First-principles data

With GGA-PBEsol, we obtain for N in an interstitial site at the (011) twin boundary of MnP-structured NiSi (one solute atom per 0.66 nm²) (remark: not checked against measurements) an energy of the solute at its most stable segregation site minus that at an interstitial site in bulk NiSi of -0.42 eV.